Simulation summary

* Fe7As17 (C2/m): r2SCAN volume 16.3 Å³ per atom
* K3AsSe2S2 (Pnma): HSE06 volume 31.0 Å³ per atom
* LaAl4Si3 (P-1): r2SCAN volume 20.9 Å³ per atom
* K3Ni3GeTa3O17 (P3m1): r2SCAN volume 10.9 Å³ per atom
* RbKS2 (P-62m): r2SCAN+rVV10 volume 32.0 Å³ per atom
* Mg2NbN3 (Cc): r2SCAN volume 10.5 Å³ per atom
* BaLa5Ir3 (C2/m): r2SCAN volume 35.4 Å³ per atom
* Mg2ZnO3 (Cmc21): r2SCAN volume 11.8 Å³ per atom